DFT results

CH2CNHCH2(ads) on Ru(0001) by rev-vdW-DF2 → shortest adsorbate-to-substrate C–Ru bond distance 2.04 angstrom, shortest adsorbate-to-substrate N–Ru bond distance 2.17 angstrom, longest intra-adsorbate C-H bond length 1.10 angstrom, carbon–carbon bond length in the adsorbate 1.43 angstrom, longest intra-adsorbate C-N bond length 1.48 angstrom, N–H bond length in the adsorbate 1.03 angstrom